Compound; System; Theory; Saddle-point distance R(H···P) of the bond formed in the reaction [Å]; Saddle-point distance R(C···Ga) of the bond formed in the reaction [Å]; Saddle-point distance R(C···H) of the bond broken in the reaction [Å]; Lower bound on the magnitude of the TS imaginary frequency [1/cm]
otherwise clean GaP(110); "reaction CH3* → CH2* + H* (decomposition of an adsorbed fragment; the group's H moves to a surface P atom that is three or more bonds from its site, and its C atom bonds to a surface Ga atom that is two bonds from its site) at two bonded surface atoms (Ga-CH3 and P-H), 1.25 nm² cell"; r2SCAN+rVV10; 1.55; 2.80; 1.80; 665